Calculated properties

| formula | space group | system | method | remark | substitutional energy [eV] |
|---|---|---|---|---|---|
| B1 CdS | - | Bi_{S}, on 1 of 16 sublattice sites | LAK | doubtful: it includes the strain energy of another functional's geometry | 3.90 |
| Na2Mn2PAs | P4mm | Sb substituting for P, 1 in 4 | PBEsol | - | 1.35 |
| C15 ZrMo2 | Fd-3m | V substituting for Mo, 1 in 16 | PBE | doubtful: it includes the strain energy of another functional's geometry | -0.04 |
| CdHg₂ZnTe₄ | No. 82 | Bi_{Cd}, on 1 of 4 sublattice sites | PBE | doubtful: it includes the strain energy of another functional's geometry | 1.56 |